Compound; Space group; Case; Functional; Remark; Result
amorphous Ga-Zn oxide (Ga:Zn = 1:5); -; "O atom (bonded to 1 Ga and 3 Zn; 3.35 Å from the defect) at an O vacancy holding one H (charge +1; as H on metal; the missing O was bonded to 4 Zn; nearest metals Zn at 1.7 Å, Zn at 2.1 Å, Zn at 2.7 Å, Zn at 2.7 Å and Ga at 3.2 Å)"; DFT-r2SCAN; "not checked against measurements; a learned potential made the glass; without the cell's charged background, about 0.2 eV higher per unit of positive charge; with the core hole its sign may differ"; "initial-state chemical shift of the O 1s binding energy from its mean in the defect-free film -0.18 eV; initial-state ΔBE(O 1s) vs. the same atom without the defect -0.02 eV"
polar o-ZrO₂ with 3.12% of the cations replaced by Ba and 1.56% of the O sites left vacant as compensation; -; unstressed, one Zr₃₁BaO₆₃ SQS, uniform polarization inversion, SA-type oxygen displacement across the cation planes, Pbcm structure on the path; r2SCAN+rVV10; -; "V‡ per cation site 33.46 Å³; calculated E_gap (at the transition state) 3.9 eV"
Zr₂Al₂O₇ glass; -; reaction Al-O + HF → Al-F + H-O of one molecule with one Al-O bond, at one 1.74 Å bond between the attacked Al (bonded to 4 O) and the leaving O (bonded to 2 Al and 1 Zr, at 115° and 129° to the bond), selected for its low transition state; r2SCAN+rVV10; "this method missed its lab check on reaction energies; a learned potential made the glass; other bonds change too; the search is unsure in glasses with a metal; the molecule splits at another bond first; the attacked bond doesn't fully break"; "Gibbs free energy of reaction at 25 °C with each gas at 1 bar -0.42 eV; Gibbs free energy of reaction at 400 °C with each gas at 1 bar 0.17 eV; Gibbs free energy of reaction at 900 °C with each gas at 1 bar 0.94 eV"
cristobalite-like germanium diselenide; #122; Sn_Se center; r2SCAN+rVV10; -; "QTAIM charge of the Sn atom with the defect in the +2 charge state 0.95 e; QTAIM charge of the Sn atom with the defect in the 0 charge state 0.76 e; QTAIM charge of the Sn atom with the defect in the -2 charge state 0.67 e"
Hf₀.₅Zr₀.₅O₂:Yb (12.5 cat%) in the monoclinic P21/c phase with compensating V_O on 3.12% of sites; -; unstressed, disorder represented by a single Hf₁₄Zr₁₄Yb₄O₆₂ quasirandom cell; r2SCAN+rVV10; not checked against measurements; ΔE vs. Pca2_1 -16.8 meV per formula unit
bare β-Ga2O3(010); -; reaction Ga(acac)3* + 3 H* (on O) → Ga vacancy holding 3 H + Ga(acac)3(g) at a top Ga atom (originally bonded to 3 O), 1.37 nm² cell; rev-vdW-DF2//r2SCAN+rVV10; "not checked against measurements; crowded by its periodic images; the surface is metastable, as it has a lower form"; desorption energy of the volatile etch product 3.51 eV
the gas-phase reaction Ti(MeCp)(OiPr)3 → Ti(MeCp)(OiPr)2 + OiPr; -; -; a collision-limit estimate on PBE0-D3(BJ); not checked against measurements; "upper-bound log10 k(p→∞) at 200 °C, with k in s⁻¹ -18.1; upper-bound log10 k(p→∞) at 300 °C, with k in s⁻¹ -11.4; upper-bound log10 k(p→∞) at 400 °C, with k in s⁻¹ -6.7"
atomic H adsorbed on bare TaC(100); -; coverage 0.78 per nm²; rev-vdW-DF2; -; minimum H-Ta distance between adsorbate H and surface Ta 1.82 Å
zinc-blende SiGe; F-43m; Ni on Si's site, an ordered alloy, net spin 1 μB at charge +1 and 2 μB at charge 0; DFT-HSE06; "the same atoms are lower as another defect; the spin is unsure; from an extrapolated curve; such barriers missed their lab check, and real ones can be far lower"; "classical hole-capture energy barrier from the crossing of the configuration-coordinate curves, initial charge 0 0.00 eV; Marcus-theory energy barrier to hole capture, initial charge 0 0.00 eV"
metal–ligand bond scission in the adsorbed Ir(acac)3 precursor giving surface-bound Ir(acac)2 and acac species on Ir(211); -; acac: acetylacetonate; optB88-vdW//rev-vdW-DF2; this method puts whole depositions too far uphill; surface reaction energy ΔE, each adsorbate in its own cell -3.03 eV
4H-silicon carbide; -; Ta_Si center, Si_k site, net magnetic moment 1 μB when the charge is 0 and 2 μB when it is -1; DFT-r2SCAN; one charge would lose its carrier to a band; "generalized coordinate change ΔQ, charge states 0/-1 1.96 amu^½ Å; maximum ionic displacement between the 0 and -1 charge states 0.13 Å"
silicon; #227; interstitial zinc atom at a 90° Shockley partial dislocation, Burgers vector 1/6⟨112⟩, line along ⟨110⟩, glide plane (111), core structure: glide set, with the double-period reconstruction, one defect per 15.4 Å of line; dielectric-dependent r2SCAN hybrid on r2SCAN geometries; the same calculation in r2SCAN missed its lab check; binding energy to the dislocation (positive = attractive) for a mid-gap Fermi level, charge state 0 at the core and +1 in the bulk 1.06 eV
rock-salt ZrN; Fm-3m; interstitial He, in the lowest form on its migration path; DFT-r2SCAN; not checked against measurements; triply degenerate eigenvalue of the elastic dipole tensor (> 0 for dilatation of the crystal) 8.4 eV
dangling bond on a Ga atom back-bonded to two As and one O, near the interface between Al₂O₃ and GaAs(001) terminated by Ga; -; 0.8 Å into the GaAs from interface 1, the upper cation-terminated (001) face of GaAs against Al2O3, total charge 0, reaction: Ga-H + H′2 → Ga-H′ + HH′; HISS; "one path at one site in one model; not checked against measurements"; energy of the final state with respect to the neutral passivated site alone and a free H₂ molecule 0.64 eV
a-HfO₂ slab with 6.7 surface OH per nm²; -; "reaction C6H15OSi* + H* → C6H16OSi at a full inhibitor layer of butyl(dimethylamino)dimethylsilane (bound by SiMe2(nBu)(NMe2) + H* → SiC6H15* + C2H7N; 2.5 per nm²), lateral cell area: 1.19 nm²"; optB88-vdW//r2SCAN+rVV10; "r2SCAN+rVV10 missed its lab check on layers' densities and losses; one patch of a glass that a learned potential made; other bonds change too"; "ΔE_rxn to the separated products 1.76 eV; ΔE_des (gaseous product) 1.58 eV"
a-SiO₂ slab with 4.1 surface OH per nm²; -; "reaction O-H* + Hf(OiPr)4 → O-Hf(OiPr)3* + iPrOH (Hf(OiPr)4 = tetraisopropoxohafnium) at a full inhibitor layer of (dimethylamino)trimethylsilane (bound by SiMe3(NMe2) + H* → SiC3H9* + C2H7N; 2.8 per nm²), less one molecule per cell,, lateral cell area: 1.45 nm²"; HSE06-D3(BJ)//r2SCAN+rVV10; "not checked against measurements; one patch of a glass that a learned potential made; the slab has a lower form"; "reaction energy from the separated reactants to the adsorbed products -1.42 eV; reaction energy from the separated reactants to the separated products -0.46 eV"